Q: What does RPBE on r²SCAN+rVV10 geometries give for single Mo atom on freestanding pristine monolayer 1H-MoSe2 (remark: the same calculation in r2SCAN+rVV10 missed its lab check; a lower state that displaces an atom of the sheet isn't counted)?
A: The binding energy at the global-minimum site with respect to the free atom, positive if bound is 0.83 eV.